Computed values

1. am-InGaZnO4, In atom (bonded to 6 O; 3.77 Å from the defect) at an O vacancy (charge +2; the missing O was bonded to 2 Ga and 1 Zn; nearest metals Ga at 1.6 Å, Zn at 1.9 Å, Zn at 2.5 Å, Ga at 2.8 Å and Zn at 3.1 Å): HSE06 on r²SCAN geometries (remark: such values missed their lab check, which had only other elements; a learned potential made the glass; includes a lasting rearrangement of the glass) quadrupole coupling constant C_Q of ¹¹⁵In -234 MHz